Computed values

Y2PtTe, (11-20) film, about 10 Å thick (on the ordered crystal's own axes), with Ir for the outermost Pt
functional: HSE06
density of states within about 0.2 eV of the Fermi level: 0.468 states/eV per atom

Ga2AlN2P (P6_3mc, #186), Hg-on-Ga substitution (Hg_Ga) (3-fold site), dopant: Hg, 6.25%
functional: PBEsol
density of states within about 0.4 eV of the Fermi level: 0.060 states/eV per atom

Pd3Bi2MnO8 (P-1), Cd substituting for Bi, 1 in 4
functional: r2SCAN
substitution energy: 0.1 eV

VCo3Ga2 (P4/mmm), (110) surface, 7.6 Å film
functional: rev-vdW-DF2
work function: 4.8 eV

TaWSe4 (P-6m2, #187), Mo-on-W substitution (Mo_W), on 1 of 4 sublattice sites
functional: PBEsol
remark: doubtful: it includes the strain energy of another functional's geometry
substitution energy: -0.4 eV

ordered Sc2Se1.5S1.5 (C2/m, #12)
functional: GLLB-SC
remark: doubtful
electron effective mass: 0.84 electron masses

HfN (P63/mmc), (10-10) surface, 8.1 Å film
functional: r2SCAN+D3(BJ)
remark: doubtful: it includes the strain energy of another functional's geometry
surface energy: 2.6 J/m²

LuBiO3 (Pnma, #62), Sb-on-Bi substitution (Sb_Bi), dopant: Sb, 25%
functional: HSE06
lattice constant a: 6.175 Å
lattice constant b: 8.256 Å
lattice constant c: 5.649 Å
mean distance from the doped site to its 3 nearest neighbours: 2.020 Å
change in volume per atom: -0.451 %